Computed values

According to DFT (r2SCAN), Ca5Au2Sb [I4/mcm] has a net spin moment of 0.1 Bohr magnetons per atom. According to r2SCAN+rVV10, orthorhombic BaNiO2 [Cmcm, orthorhombic] has a net spin moment of 0.0 Bohr magnetons per atom. At the hybrid DFT (HSE06) level, orthorhombic Cs3NbSe4 [Pnma, orthorhombic] shows a net spin moment of 0.0 Bohr magnetons per atom. At the DFT (r2SCAN) level, tetragonal ThPt5Si [P4/mmm, tetragonal] shows a net spin moment of 0.0 Bohr magnetons per atom. According to DFT (r2SCAN), orthorhombic Sr3PbGa8S16 [Fddd, orthorhombic] has a net spin moment of 0.0 Bohr magnetons per atom. According to r2SCAN+U, cubic Fe2Mo3O12 [Ia-3d, cubic] has a net spin moment of 0.0 Bohr magnetons per atom. According to DFT (r2SCAN), orthorhombic Al2TaMo2N6 [Cmcm, orthorhombic] has a net spin moment of 0.0 Bohr magnetons per atom. At the DFT (r2SCAN) level, M'-HoTaO4 (remark: 4f moments left out) shows a net spin moment of 0.0 Bohr magnetons per atom. According to r2SCAN+rVV10, tetragonal Ba3NiScGeO4 [P4/nmm, tetragonal] has a net spin moment of 0.0 Bohr magnetons per atom. At the r2SCAN+rVV10 level, trigonal RbLa2PS2 [P-3m1, trigonal] shows a net spin moment of 0.0 Bohr magnetons per atom. At the DFT (r2SCAN) level, rhombohedral Ce6UO12 [R-3, rhombohedral] (remark: the magnetic order is undecided) shows a net spin moment of 0.3 Bohr magnetons per atom. According to DFT (r2SCAN), orthorhombic Pt3Ag2 [Cmc21, orthorhombic] has a net spin moment of 0.0 Bohr magnetons per atom. At the DFT (r2SCAN) level, hexagonal HfTa2V2C4As [P63/mmc, hexagonal] shows a net spin moment of 0.0 Bohr magnetons per atom. At the DFT (r2SCAN) level, orthorhombic Ru3PtAl4 [Pmmm, orthorhombic] shows a net spin moment of 0.0 Bohr magnetons per atom. At the DFT-LDA level, orthorhombic ThPdSn [Pnma, orthorhombic] shows a net spin moment of 0.0 Bohr magnetons per atom. At the DFT (r2SCAN) level, hexagonal Ac3MnSi5 [P-62m, hexagonal] shows a net spin moment of 0.3 Bohr magnetons per atom. At the DFT (r2SCAN) level, La3Ru4Ge4 [I4/mmm] shows a net spin moment of 0.0 Bohr magnetons per atom. At the DFT (r2SCAN) level, Ti3W10C13 [P-6] (remark: the magnetic order is undecided) shows a net spin moment of 0.0 Bohr magnetons per atom. According to r2SCAN+rVV10, orthorhombic Hf4AlN2 [Cmcm, orthorhombic] has a net spin moment of 0.0 Bohr magnetons per atom. According to r2SCAN+U, triclinic Ca7Cu16CoO32 [P1, triclinic] (remark: the magnetic order is undecided) has a net spin moment of 0.1 Bohr magnetons per atom. According to DFT (r2SCAN), tetragonal Pt3AuSi [P4/nmm, tetragonal] has a net spin moment of 0.0 Bohr magnetons per atom. According to DFT (r2SCAN), orthorhombic RbNb5O13 [Pbcm, orthorhombic] has a net spin moment of 0.0 Bohr magnetons per atom. At the r2SCAN+U level, NiMnSi2O6 [P21/c] shows a net spin moment of 0.0 Bohr magnetons per atom. According to DFT (r2SCAN), tetragonal V5W15Mo2SnBi [I4mm, tetragonal] has a net spin moment of 0.0 Bohr magnetons per atom.